Calculated properties

We ran HSE06+D3 on chalcopyrite CdGeP2 (I-42d) and found that its enthalpy of formation is -0.13 eV/atom. When it is measured, the formation enthalpy is -97.2 kJ/mol.

We ran r2SCAN0 on PrScO3 (Pnma) and found that its enthalpy of formation is -3.86 eV/atom.

We ran vdW-DF2 on orthorhombic B11 Ba4 F1 O20 (#36) and found that its enthalpy of formation is -2.91 eV/atom.

When monoclinic B4 C1 (#8) is calculated with HSEsol, the enthalpy of formation is -0.12 eV/atom. In experiments on B4 C1 (R-3m), the formation enthalpy is -71.1 kJ/mol, or -0.147 eV/atom (298.15 K).

When monoclinic Ge2 Os1 (#12) is calculated with HSE06, corrected for spin-orbit coupling, the enthalpy of formation is -0.15 eV/atom.

We ran PBE+D3 on cubic spinel Ge₃N₄ and found that its enthalpy of formation is -0.05 eV/atom. As measured, Ge3N4 (phase not stated) has a formation enthalpy of -61.9 kJ/mol (298 K).

We ran r2SCAN, corrected for spin-orbit coupling on chalcopyrite CdSnAs₂ and found that its enthalpy of formation is -0.20 eV/atom. As measured, CdSnAs2 (I-42d) has a formation enthalpy of -60.7 kJ/mol.

When MoSi2-type Hf₂Cu (#139) is calculated with HSE06, corrected for spin-orbit coupling, the enthalpy of formation is -0.14 eV/atom.

When alpha-SrSiO₃ (using the r²SCAN-relaxed structure) is calculated with RPA, the enthalpy of formation is -3.32 eV/atom. When it is measured, the formation enthalpy is -1633.9 kJ/mol (298 K).

When orthorhombic BaV₂O₆·H₂O (#19) is calculated with B3LYP (remark: it relaxed far from the starting structure), the enthalpy of formation is -2.45 eV/atom.

When tetragonal Ba1 Cu1 F1 S1 (#129) is calculated with HSE06+D3, the enthalpy of formation is -2.31 eV/atom.

We ran revTPSS on orthorhombic MoO₃ (remark: it relaxed far from the starting structure) and found that its enthalpy of formation is -1.82 eV/atom. As measured, it has a formation enthalpy of -174 kcal/mol (298 K).